Y2Ni3CuGa4 in P-4m2 was studied in r2SCAN meta-GGA, where its gallium 4s occupation number per atom equals 1.2, its centroid of the occupied Ga 4s PDOS (EF = 0) equals -6.79 eV, its gallium 4p occupation number per atom equals 2.5 and its centroid of the occupied Ga 4p PDOS (EF = 0) equals -2.89 eV.
LaMoO5 in P21/c was studied in r2SCAN meta-GGA, where its lanthanum 5d occupation number per atom equals 1.0, its occupied La 5d band center relative to the valence band maximum equals -3.91 eV, its lanthanum 4f occupation number per atom equals 0.2, its occupied La 4f band center relative to the valence band maximum equals -2.73 eV, its molybdenum 4d occupation number per atom equals 3.4 and its occupied Mo 4d band center relative to the valence band maximum equals -5.10 eV.
Within r2SCAN+rVV10, TlInThCl6 in P-31c is found to have a thallium 6s occupation number per atom of 2.0, an occupied Tl 6s band center relative to the valence band maximum of -3.41 eV, a thallium 6p occupation number per atom of 0.6, an indium 5s occupation number per atom of 2.0, an occupied In 5s band center relative to the valence band maximum of -1.55 eV and an indium 5p occupation number per atom of 0.7.
La3Ni2Si4 in C2/m was studied in r2SCAN meta-GGA, where its silicon 3p occupation number per atom equals 2.9 and its centroid of the occupied Si 3p PDOS (EF = 0) equals -2.80 eV.
CsRbHfO3 in C2/c was studied in r2SCAN meta-GGA, where its cesium 5p occupation number per atom equals 5.9, its occupied Cs 5p band center relative to the valence band maximum equals -7.59 eV, its rubidium 4p occupation number per atom equals 6.0, its occupied Rb 4p band center relative to the valence band maximum equals -9.39 eV, its hafnium 5d occupation number per atom equals 1.9 and its occupied Hf 5d band center relative to the valence band maximum equals -2.12 eV.
Ba2LaUS6 in P21/c was studied in r2SCAN+rVV10, where its barium 5p occupation number per atom equals 6.0, its occupied Ba 5p band center relative to the valence band maximum equals -12.26 eV, its lanthanum 5d occupation number per atom equals 1.8, its lanthanum 4f occupation number per atom equals 0.2, its occupied La 4f band center relative to the valence band maximum equals -1.40 eV and its uranium 6d occupation number per atom equals 2.7.
Yb2Cu(BO3)2 in C2/m was studied in r2SCAN meta-GGA, where its boron 2p occupation number per atom equals 1.1, its centroid of the occupied B 2p PDOS (EF = 0) equals -7.65 eV, its oxygen 2p occupation number per atom equals 4.9 and its centroid of the occupied O 2p PDOS (EF = 0) equals -5.93 eV.
Within r2SCAN+rVV10, C12H8N6 in P21/c is found to have a carbon 2p occupation number per atom of 2.7, an occupied C 2p band center relative to the valence band maximum of -5.23 eV, a hydrogen 1s occupation number per atom of 0.7, an occupied H 1s band center relative to the valence band maximum of -5.94 eV, a nitrogen 2p occupation number per atom of 3.3 and an occupied N 2p band center relative to the valence band maximum of -4.19 eV.